DFT results

Formula	Space group	System	Theory	Remark	Result
4H-carborundum	-	Tc atom occupying a Si lattice site (Tc_Si), ground-state structure at each charge state q	HSE06 hybrid DFT	not checked against measurements	relaxation volume (charge +1, Fermi level at the valence band top) 5.1 Å³; relaxation volume (charge +1, Fermi level at the conduction band bottom) 5.5 Å³; slope of the formation energy with tensile biaxial strain in the (001) plane (charge +1, Fermi level at the valence band top) -188 meV/%; slope of the formation energy with tensile strain under uniaxial stress along [100] (charge +1, Fermi level at the valence band top) -74 meV/%
α-aluminium oxide	-	Fe atom occupying an Al lattice site (Fe_Al), ground-state structure at each charge state q	HSE06 hybrid DFT	not checked against measurements	relaxation volume (charge 0) 4.2 Å³
hexagonal gallium mononitride	-	Pt atom occupying a Ga lattice site (Pt_Ga), ground-state structure at each charge state q	r2SCAN meta-GGA	not checked against measurements	relaxation volume (charge 0) 6.2 Å³; slope of the formation energy with tensile biaxial strain in the (001) plane (charge 0) -102 meV/%; slope of the formation energy with tensile strain under uniaxial stress along [100] (charge 0) -35 meV/%
MgO	Fm-3m	Tc on Mg's site, in its lowest form at each charge	r2SCAN meta-GGA	not checked against measurements	relaxation volume (charge +1, Fermi level at the valence band top) 3.3 Å³; relaxation volume (charge +1, Fermi level at the conduction band bottom) 13.1 Å³
baddeleyite-type hafnium dioxide	-	Sn interstitial (Sn_i), at the global minimum of its migration energy profile	r2SCAN meta-GGA	a rival form or path lies close; not checked against measurements	relaxation volume (charge +4, Fermi level at the valence band top) 14.3 Å³; relaxation volume (charge +4, Fermi level at the conduction band bottom) 17.7 Å³
bixbyite indium sesquioxide	-	In-site vacancy complexed with a F atom occupying an O lattice site (V_In–F_O), ground-state structure at each charge state q	HSE06 hybrid DFT	not checked against measurements	relaxation volume (charge -2, Fermi level at the valence band top) 7.2 Å³; relaxation volume (charge -2, Fermi level at the conduction band bottom) -4.7 Å³; slope of the formation energy with tensile biaxial strain in the (001) plane (charge -2, Fermi level at the valence band top, minimum over orientations) -90 meV/%; slope of the formation energy with tensile biaxial strain in the (001) plane (charge -2, Fermi level at the valence band top, maximum over orientations) -61 meV/%; slope of the formation energy with tensile strain under uniaxial stress along [110] (charge -2, Fermi level at the valence band top, minimum over orientations) -56 meV/%; slope of the formation energy with tensile strain under uniaxial stress along [110] (charge -2, Fermi level at the valence band top, maximum over orientations) 10 meV/%
beta-gallia	-	Ti atom occupying a Ga lattice site complexed with a C atom occupying an O lattice site (Ti_Ga–C_O), ground-state structure at each charge state q	r2SCAN meta-GGA	the pair may not be bound; not checked against measurements	relaxation volume (charge +3, Fermi level at the valence band top) 7.9 Å³; relaxation volume (charge +3, Fermi level at the conduction band bottom) 29.5 Å³; slope of the formation energy with tensile biaxial strain in the (001) plane (charge +3, Fermi level at the valence band top) -39 meV/%; slope of the formation energy with tensile strain under uniaxial stress along [100] (charge +3, Fermi level at the valence band top) 54 meV/%
c-elemental silicon	-	O interstitial complexed with a F interstitial (O_i–F_i), ground-state structure at each charge state q	DD-r2SCAN	-	relaxation volume (charge +1, Fermi level at the valence band top) 21.2 Å³; relaxation volume (charge +1, Fermi level at the conduction band bottom) 18.5 Å³; slope of the formation energy with tensile biaxial strain in the (001) plane (charge +1, Fermi level at the valence band top, minimum over orientations) -170 meV/%; slope of the formation energy with tensile biaxial strain in the (001) plane (charge +1, Fermi level at the valence band top, maximum over orientations) -157 meV/%; slope of the formation energy with tensile strain under uniaxial stress along [110] (charge +1, Fermi level at the valence band top, minimum over orientations) -144 meV/%; slope of the formation energy with tensile strain under uniaxial stress along [110] (charge +1, Fermi level at the valence band top, maximum over orientations) -3 meV/%
wurtzite aluminium nitride	-	Li interstitial (Li_i), at the global minimum of its migration energy profile	r2SCAN meta-GGA	not checked against measurements	relaxation volume (charge +1, Fermi level at the valence band top) 4.3 Å³; relaxation volume (charge +1, Fermi level at the conduction band bottom) 11.0 Å³
indium gallium zinc oxide (InGaZnO4)	P2/m	interstitial O complexed with a W atom occupying an In lattice site (O_i–W_In), ordered cation distribution, stable (not metastable) configuration for each charge state	HSE06 hybrid DFT	not checked against measurements	relaxation volume (charge +3, Fermi level at the valence band top) 16.4 Å³; relaxation volume (charge +3, Fermi level at the conduction band bottom) 27.5 Å³; slope of the formation energy with tensile biaxial strain in the (001) plane (charge +3, Fermi level at the valence band top) 230 meV/%; slope of the formation energy with tensile strain under uniaxial stress along [100] (charge +3, Fermi level at the valence band top) 0 meV/%
wurtzite zinc monoxide	-	Mo atom occupying a Zn lattice site (Mo_Zn), ground-state structure at each charge state q	r2SCAN meta-GGA	not checked against measurements	relaxation volume (charge +3, Fermi level at the valence band top) 18.3 Å³; relaxation volume (charge +3, Fermi level at the conduction band bottom) 23.3 Å³; slope of the formation energy with tensile biaxial strain in the (001) plane (charge +3, Fermi level at the valence band top) -259 meV/%; slope of the formation energy with tensile strain under uniaxial stress along [100] (charge +3, Fermi level at the valence band top, minimum over orientations) -70 meV/%; slope of the formation energy with tensile strain under uniaxial stress along [100] (charge +3, Fermi level at the valence band top, maximum over orientations) -65 meV/%
hexagonal La2O3	P-3m1	F on O's site next to a vacancy of La, in its lowest form at each charge	r2SCAN meta-GGA	not checked against measurements	relaxation volume (charge -3, Fermi level at the valence band top) 8.1 Å³; relaxation volume (charge -3, Fermi level at the conduction band bottom) 7.2 Å³